* scandium zirconium nitride (Sc$_5$ZrN$_4$) (P6$_3$/mmc, no. 194): r2SCAN+rVV10 volume 13.8 Å³/atom
* rubidium manganese zinc arsenide (RbMnZnAs$_2$) (Cccm, no. 66): DFT (r2SCAN) volume 24.7 Å³/atom
* Ti$_{13}$Si$_4$B$_{22}$ (Pmmm, no. 47): DFT-PBEsol volume 9.2 Å³/atom
* TaS2Br2 (C2/m): DFT (r2SCAN) volume 25.8 Å³/atom
* thallium gallium molybdenum oxide (TlGa$_3$Mo$_3$O$_{11}$) (P6$_3$mc, no. 186): DFT (r2SCAN) volume 11.2 Å³/atom
* SiB$_2$S (I-42d, no. 122): DFT (r2SCAN) volume 12.1 Å³/atom
* Li$_2$GeSe$_3$ (Cc, no. 9): r2SCAN+rVV10 volume 23.2 Å³/atom
* Bi$_2$TeO$_6$ (P321, no. 150): DFT (r2SCAN) volume 15.0 Å³/atom